initially clean asymmetric-dimer Si(100)-p(2×2) with F added to a coverage of 5.1 × 10¹⁴ atoms/cm², recoil ejection of SiF from the surface, kick along the outward normal to the group SiF as a whole, which has 3 Si-Si bonds to the surface and whose Si lies 1.51 Å below the highest atom, 1.18 nm² cell at 0 K, one trajectory after a recoil of 8.243 eV | r2SCAN molecular dynamics | restoring force on SiF at 109.4 fs 0.61 eV/Å | restoring force on SiF at 135.55 fs 0.39 eV/Å